First-principles data

Calculations on ReMoWO9 [P3m1, no. 156] with DFT-LDA (remark: doubtful: the cell and its end members may not have kept one structure) yield an energy of mixing ΔE_mix (reference states: ReW2O9 and ReMo2O9, both in space group P-3m1) of -0.117 meV per atom.